CdZnCl4, sheet | HSE06@PBE | ionization potential 8.95 eV